Computed values

Within r2SCAN, Fe2Co3Zn (space group Cmmm) is found to have a plasma frequency of 6.06 eV, a rms Fermi velocity of 6.25 ×10⁵ m/s, a resistivity times mean free path of 12.2 ×10⁻¹⁶ Ω m², a lowest plasma frequency of 5.95 eV, a highest plasma frequency of 6.20 eV and a resistivity times mean free path along best axis of 11.4 ×10⁻¹⁶ Ω m².
cubic rubidium chromium bromide Rb₂CrBr₆ (space group Fm3̄m) was studied in r²SCAN+U+rVV10, where its states at the Fermi level per eV per atom of its element (Cr 3d) equals 0.19 and its states at the Fermi level per eV per atom of its element (Br 4p) equals 1.23.
Within r2SCAN, hexagonal scandium ruthenium arsenide ScRuAs (space group P6̄2m) is found to have an interband ε2 (0.5 eV) of 7.1, an interband ε2 (0.75 eV) of 8.2, an interband ε2 (1 eV) of 18, an interband ε2 (1.25 eV) of 14, an interband ε2 (1.5 eV) of 17 and an interband ε2 (2 eV) of 18.
hexagonal CoNiP (space group P-62m) was studied in r2SCAN, where its interband ε2 (3 eV) equals 15 and its interband ε2 (5 eV) equals 7.8.
Within r2SCAN, rhombohedral barium silver fluoride BaAgF₆ (space group R3̄m) is found to have a volume of 15.3 Å³ per atom.
tetragonal barium niobium arsenide Ba₄NbAs₄ (space group P4₂/nmc) was studied in r²SCAN+rVV10, where its magnetic moment equals 0.10 μB per atom.
Within r²SCAN+rVV10, orthorhombic C₇H₆BNO₂ (space group Fdd2) is found to have an electron density of states mass of 10 m_e, an effective density of conduction states at 300 K of 8.5e+20 per cm³, a distance to the next conduction band of 0.00 eV, a hole mass of 41 m_e, a hole density of states mass of 23 m_e and an effective density of valence states at 300 K of 2.7e+21 per cm³.
Within r2SCAN, rhombohedral intermetallic BaMgAgAl (space group R3m) is found to have an absorption of a small sphere in water (400 to 700 nm) of 23 μm²/μm³ and an absorption of a small sphere in water (700 to 1350 nm) of 7.2 μm²/μm³.
Within r2SCAN, MnPd2Pt (space group P4/mmm) is found to have a nearest neighbours (Mn–Pd) of 2.76 Å and a nearest neighbours (Pd–Pt) of 2.76 Å.
Within r2SCAN, orthorhombic intermetallic TaNb₁₄Ir (space group Cmmm) is found to have a reflectance (450 nm) of 57 %, a reflectance (550 nm) of 60 %, a reflectance (633 nm) of 63 % and a reflectance (650 nm) of 64 %.
orthorhombic cesium sodium titanium phosphide Cs₃Na₂TiP₃ (space group Cmce) was studied in r²SCAN+rVV10, where its field gradient Vzz (Ti) equals 3.94 ×10²¹ V/m², its field gradient's asymmetry (Ti) equals 0.22, its quadrupole coupling size (Ti) equals 23.5 MHz and its highest NQR line (Ti) equals 5.01 MHz.
Within HSE06, Hg3HfSe2Cl6 (space group P21/c) is found to have a calculated least direct gap of 4.01 eV, a calculated band gap with spin-orbit coupling of 3.98 eV and a calculated least direct gap with spin-orbit coupling of 4.02 eV.
triclinic C₁₃H₁₀Cl₅NO (space group P1̄) was studied in r²SCAN+rVV10, where its mean Bader basin volume (C) equals 9.4 Å³, its mean Bader basin volume (H) equals 6.0 Å³, its mean Bader basin volume (O) equals 16.5 Å³, its mean Bader basin volume (N) equals 14.6 Å³ and its mean Bader basin volume (Cl) equals 27.8 Å³.
tetragonal intermetallic Pd₅SnBi (space group P4/mmm) was studied in r2SCAN, where its mean Bader charge (Pd) equals -0.28 e, its mean Bader charge (Sn) equals 0.78 e and its mean Bader charge (Bi) equals 0.62 e.
Within r2SCAN, Li2YNpS4 (space group P2/m) is found to have an electron density of states mass of 0.80 m_e, an effective density of conduction states at 300 K of 1.8e+19 per cm³, a distance to the next conduction band of its spin of 0.03 eV, a hole mass of 3.7 m_e, a hole density of states mass of 3.8 m_e and an effective density of valence states at 300 K of 1.9e+20 per cm³.
Within r2SCAN, monoclinic hafnium zinc germanide Hf₂ZnGe₂ (space group C2/m) is found to have a states at the Fermi level of 0.21 per eV per atom.
Within r2SCAN, Y4AgZn (space group P4/mmm) is found to have an elastic constant (C11) of 99.2 GPa, an elastic constant (C12) of 28.6 GPa, an elastic constant (C13) of 38.0 GPa, an elastic constant (C33) of 82.4 GPa, an elastic constant (C44) of 40.5 GPa and an elastic constant (C66) of 30.2 GPa.
Within r²SCAN+rVV10, monoclinic yttrium scandium carbide YScC (space group C2/m) is found to have a resistivity times mean free path along worst axis of 76.3 ×10⁻¹⁶ Ω m² and a spin polarisation of current of 0.0 %.
monoclinic Sc₄SbAs₂Se (space group P2/m) was studied in r2SCAN, where its absorption of a small sphere in water (400 to 700 nm) equals 12 μm²/μm³ and its absorption of a small sphere in water (700 to 1350 nm) equals 6.8 μm²/μm³.
triclinic C₁₆H₁₀O₂S (space group P1̄) was studied in r²SCAN+rVV10 shifted to the HSE06 gap, where its refractive index at long wavelengths equals 1.98, its electronic permittivity equals 3.91, its refractive index at 589 nm equals 2.21, its birefringence at long wavelengths equals 0.488, its birefringence at 589 nm equals 0.840 and its onset of direct absorption at 1 per μm equals 2.42 eV.
Within r²SCAN+U, rhombohedral cesium rubidium vanadium fluoride Cs₂RbVF₆ (space group R3̄m) is found to have a distance to the next valence band of its spin of 0.00 eV.
monoclinic radium technetium fluoride Ra₂TcF₈ (space group C2/m) was studied in r2SCAN, where its calculated least direct gap equals 3.82 eV and its calculated band gap with spin-orbit coupling equals 2.66 eV.
Within r2SCAN, Ba3Pt7In2 (space group R-3m) is found to have a resistivity times mean free path along worst axis of 29.4 ×10⁻¹⁶ Ω m².
CdAl4P4Se (space group R3m) was studied in r²SCAN+SOC, where its valence spin splitting equals 0.00 meV and its conduction spin splitting equals 0.00 meV.